Calculations on Na4UMo4O16 (I41/a) with r2SCAN+U yield a ratio of bulk to shear moduli (K/G) of 2.42, a P-wave velocity V_P of 4.15 km/s, a shear sound velocity of 2.14 km/s, an average sound velocity of 2.40 km/s, a Θ_D of 289 K and a glass limit of κ_lat of 0.77 W/(m·K).
Calculations on C12H19NOZn (P-1, triclinic) with r2SCAN+rVV10 yield a ratio of bulk to shear moduli (K/G) of 2.89, a P-wave velocity V_P of 3.45 km/s, a shear sound velocity of 1.68 km/s, an average sound velocity of 1.88 km/s, a Θ_D of 275 K and a glass limit of κ_lat of 0.91 W/(m·K).
With r2SCAN meta-GGA, we obtain for Y2GeS (I4_1/amd, tetragonal) (remark: metallic, and in good metals electrons carry most of the heat) a ratio of bulk to shear moduli (K/G) of 1.43, a P-wave velocity V_P of 5.52 km/s, a shear sound velocity of 3.32 km/s, an average sound velocity of 3.68 km/s, a Θ_D of 382 K and a glass limit of κ_lat of 0.83 W/(m·K).
Calculations on PtS2Cl2 (C2/m, monoclinic) with r2SCAN+rVV10 yield a ratio of bulk to shear moduli (K/G) of 1.62, a P-wave velocity V_P of 3.71 km/s, a shear sound velocity of 2.16 km/s, an average sound velocity of 2.40 km/s, a Θ_D of 260 K and a glass limit of κ_lat of 0.59 W/(m·K).
With r2SCAN+rVV10, we obtain for K2CuNbS4 (Fddd, orthorhombic) a ratio of bulk to shear moduli (K/G) of 2.10, a P-wave velocity V_P of 3.72 km/s, a shear sound velocity of 2.01 km/s, an average sound velocity of 2.24 km/s, a Θ_D of 226 K and a glass limit of κ_lat of 0.50 W/(m·K).
Calculations on MgPdZn (Cmcm, orthorhombic) with r2SCAN meta-GGA (remark: metallic, and in good metals electrons carry most of the heat) yield a ratio of bulk to shear moduli (K/G) of 2.45, a P-wave velocity V_P of 4.67 km/s, a shear sound velocity of 2.40 km/s, an average sound velocity of 2.69 km/s, a Θ_D of 323 K and a glass limit of κ_lat of 0.86 W/(m·K).
Calculations on GdSF (P4/nmm) with r2SCAN meta-GGA yield a ratio of bulk to shear moduli (K/G) of 1.92, a P-wave velocity V_P of 5.25 km/s, a shear sound velocity of 2.91 km/s, an average sound velocity of 3.24 km/s, a Θ_D of 377 K and a glass limit of κ_lat of 0.94 W/(m·K).
With r2SCAN+U, we obtain for Mg3Ni5O8 (R-3m, rhombohedral) a ratio of bulk to shear moduli (K/G) of 1.64, a P-wave velocity V_P of 7.91 km/s, a shear sound velocity of 4.59 km/s, an average sound velocity of 5.09 km/s, a Θ_D of 722 K and a glass limit of κ_lat of 2.2 W/(m·K).
Calculations on CuPd3Te6 (R3, rhombohedral) with r2SCAN meta-GGA (remark: metallic, and in good metals electrons carry most of the heat) yield a ratio of bulk to shear moduli (K/G) of 4.58, a P-wave velocity V_P of 3.56 km/s, a shear sound velocity of 1.47 km/s, an average sound velocity of 1.66 km/s, a Θ_D of 170 K and a glass limit of κ_lat of 0.43 W/(m·K).
Calculations on MgNi4O8 (R-3m, rhombohedral) with r2SCAN+U yield a ratio of bulk to shear moduli (K/G) of 1.61, a P-wave velocity V_P of 6.74 km/s, a shear sound velocity of 3.93 km/s, an average sound velocity of 4.36 km/s, a Θ_D of 595 K and a glass limit of κ_lat of 1.7 W/(m·K).
With r2SCAN+rVV10, we obtain for C18H24O2 (P-1, triclinic) a ratio of bulk to shear moduli (K/G) of 2.04, a P-wave velocity V_P of 4.19 km/s, a shear sound velocity of 2.28 km/s, an average sound velocity of 2.54 km/s, a Θ_D of 378 K and a glass limit of κ_lat of 1.2 W/(m·K).
With r2SCAN meta-GGA, we obtain for MgTiNiPt (F-43m, cubic) (remark: metallic, and in good metals electrons carry most of the heat) a ratio of bulk to shear moduli (K/G) of 3.01, a P-wave velocity V_P of 4.91 km/s, a shear sound velocity of 2.36 km/s, an average sound velocity of 2.65 km/s, a Θ_D of 323 K and a glass limit of κ_lat of 0.90 W/(m·K).